HSE06 on r²SCAN geometries gives an In atom (bonded to 5 O; 2.66 Å from the defect) at interstitial H (charge +1; as a hydroxyl; nearest metals Zn at 2.4 Å, In at 2.5 Å, In at 2.7 Å, In at 2.7 Å and Zn at 3.6 Å) in reduced-density amorphous InGaZnO<sub>4</sub> (ρ = 5.24 g cm⁻³) (remark: such values missed their lab check, which had only other elements; a learned potential made the glass) a QCC C_Q for In-115 of -150 MHz.